## Ba1 Ga1 Sc1 Te4 (P4̄2m)
HSE06 hybrid DFT results
computed Eg: 2.54 eV